Simulation summary

Within LDA (VWN), the (1 0 0) face of tetragonal InPd₂Lu₂ (P4/mbm) (7.5 Å film) (remark: doubtful: it includes the strain energy of another functional's geometry) is found to have a specific surface energy of 1.61 J m-2.
Within PET-MAD-S 1.6 (machine-learned potential), the (10-10) face of NiAs-type molybdenum mononitride (7.5 Å film) is found to have a specific surface energy of 1.59 J m-2.
The (11-20) face of rhombohedral CuAl (R-3m) (9.7 Å film) was studied in PET-MAD-S 1.6 (machine-learned potential), where its specific surface energy equals 1.39 J m-2.
The (11-20) face of rhombohedral AuSbTe₂ (R3m) (6.2 Å film) was studied in PBE+D3(BJ) (remark: doubtful: it includes the strain energy of another functional's geometry), where its specific surface energy equals 0.61 J m-2.
The (010) surface of HfZrO4 (Pc) (5.0 Å film) was studied in DFT (PBEsol), where its specific surface energy equals 1.71 J m-2.
The (1 1 0) face of chalcopyrite AGS (6.0 Å film) was studied in r2SCAN meta-GGA, where its specific surface energy equals 0.47 J m-2.
The (11-20) face of hexagonal AlScY₂O₆ (P-6m2) (5.3 Å film) was studied in DFT (PBEsol), where its specific surface energy equals 1.26 J m-2.
Within CHGNet 0.3.0 (machine-learned potential), the (0001) face of hexagonal yttrium(III) oxide (P-3m1) (11.6 Å film) is found to have a specific surface energy of 0.64 J m-2. In experiments on Y2O3 (cubic, Ia-3), the mean surface energy is 1.66 J/m² (surface enthalpy).
Within PET-OMat-S (machine-learned potential), the (100) surface of NbMoPd2Si2 (Pmn21) (5.6 Å film) is found to have a specific surface energy of 2.15 J m-2.
Within DFT (PBE), the (001) surface of B20 CoSi (P213) (13.3 Å film) is found to have a specific surface energy of 1.90 J m-2.
The (1 0 0) face of ε-Sn₂Au (10.6 Å film) was studied in PET-OMAD-S (machine-learned potential), where its specific surface energy equals 0.61 J m-2.
Within PET-OMat-S (machine-learned potential), the (11-20) surface of CuPt-ordered GaAlAs2 (R3m) (12.0 Å film) is found to have a specific surface energy of 0.63 J m-2.